DFT results

Q: What does PBEsol give for the (110) surface of RhCo (P4mm) (3.7 Å film)?
A: The N(E) within ~0.2 eV of E$_F$ is 1.815 states/eV per atom, the spin polarization P close to the Fermi level is -20.04 % and the largest atomic spin magnetic moment is 1.915 μB.

Task: estimate the PBEsol result for a (100) film of W5Mo4 (about 9 Å thick, with Ta for the outermost W) (remark: doubtful).
Answer: N(E) within ~0.2 eV of E$_F$ 0.859 states/eV per atom